Calculated properties

IrWO5 [Pm, monoclinic]; r2SCAN; a-axis lattice constant: 3.921 Å; unit-cell edge length b: 3.759 Å; lattice parameter c: 6.475 Å
HfZrN [P3m1, trigonal]; sX-LDA; theoretical bandgap energy: 0.00 eV